formula, case, method, remark, result
carbon interstitial near the heterointerface of an amorphous HfO2 film on amorphous InGaZn4O7, "4.3 Å into the amorphous HfO2 from interface 1, bonded to 3 O at charge +4, bonded to 1 Hf + 2 O at charge +2", HSE06, one site in one model; one charge is only metastable; includes a wider rearrangement of the stack; not converged with the cell's size; this method missed its lab check; includes rebonding, "vertical defect level above the valence band edge of amorphous InGaZn4O7, charge state +3 to +4 1.08 eV; lattice relaxation energy following the vertical +3 → +4 transition 3.04 eV; configuration coordinate displacement ΔQ for the +4/+3 transition 17.4 amu^½ Å"
regular O atom (as a self-trapping site) near the interface of amorphous Al2O3 on amorphous InGaZn4O7, "3.0 Å into the amorphous Al2O3 from interface 1, at a site bonded to 2 Al", HSE06, one site in one model; the glass itself may hold the carrier; this method missed its lab check, "vertical defect level above the valence band edge of amorphous InGaZn4O7, charge state +1 to 0 1.70 eV; lattice relaxation energy following the vertical +1 → 0 transition 1.60 eV; configuration coordinate displacement ΔQ for the +1/0 transition 3.3 amu^½ Å"